Simulation summary

Calculations on ordered Sn<sub>0.5</sub>Si<sub>0.5</sub>O<sub>2</sub> [P6<sub>3</sub>, #173] with r2SCAN meta-GGA (remark: doubtful: the cell and its end members may not have kept one structure) yield a ΔE<sub>mix</sub> vs. P6322 SiO<sub>2</sub> and P6322 SnO<sub>2</sub> of 8.974 meV per atom.